Formula & Space group & Theory & Remark & Result \\
\hline
In$_{3}$Ga$_{2}$ & #15 & DFT-r2SCAN & - & mass per unit volume 6.76 g/cm³ \\
La$_{5}$Ni$_{2}$In & #140 & DFT-r2SCAN & elastically unstable & mass per unit volume 6.76 g/cm³ \\
CoMnTe$_{6}$ & #148 & DFT-r2SCAN & - & mass per unit volume 6.93 g/cm³ \\
AmMo(PO$_{4}$)$_{2}$ & #12 & r2SCAN+U & - & mass per unit volume 5.69 g/cm³; heat of formation with spin-orbit effects included -2.693 eV/atom \\